1. Fe₂HfO₄ in Fd3̄m: PBEsol calculated electronic band gap 0.00 eV